Simulation summary

According to HISS, interstitial N in wurtzite AlN (space group P63mc) (net spin 1 μB at charge +2 and 2 μB at charge +1) (remark: this method missed its lab check) has a transition level above valence band (+2/+1) of 0.80 eV and a transition level below conduction band (+2/+1) of 5.82 eV.